Simulation summary

| crystal | symmetry | functional | total magnetic moment per atom [μB per atom] |
|---|---|---|---|
| C14H10CuI2O5 | P-1 | r2SCAN+rVV10 | 0.00 |
| Ti4VNi3 | P4/mmm | DFT (r2SCAN) | 0.00 |
| VCrCo | P4/nmm | DFT (r2SCAN) | 0.00 |
| PdUS4 | P2/m | r2SCAN+rVV10 | 0.00 |
| PuNBr | P4/nmm | r2SCAN+rVV10 | 1.33 |
| CaTaWO6 | P4_2nm | r2SCAN+U | 0.11 |
| Cs4CaNp3O12 | Im-3m | DFT (r2SCAN) | 0.00 |
| CeAc3N4 | Pmn2_1 | DFT (r2SCAN) | 0.00 |